a single Bi adatom at a B step (with a triangular microfacet) of Au(111) by transition-state theory on RPBE with r2SCAN+rVV10's prefactor (remark: the same calculation in r2SCAN+rVV10 missed its lab check on barriers; only a scale, as the barrier is under 3 kT) → terrace site-to-site jump frequency per path at 100 °C 1.2e+11 s⁻¹, terrace site-to-site jump frequency per path at 250 °C 2.6e+11 s⁻¹, terrace site-to-site jump frequency per path at 400 °C 3.9e+11 s⁻¹
adsorbed Nb monomer at a type-B step (triangular microfacet) on Cu(111) by transition-state theory on PBEsol with r2SCAN+rVV10's prefactor (remark: the same calculation in r2SCAN+rVV10 missed its lab check on barriers; the adatom is metastable, as it's lower once it enters or rearranges the surface; functionals disagree on its spin; only a scale, as the barrier is under 3 kT) → terrace site-to-site jump frequency per path at 25 °C 2.6e+11 s⁻¹, terrace site-to-site jump frequency per path at 100 °C 3.6e+11 s⁻¹, terrace site-to-site jump frequency per path at 250 °C 5.2e+11 s⁻¹, terrace site-to-site jump frequency per path at 400 °C 6.4e+11 s⁻¹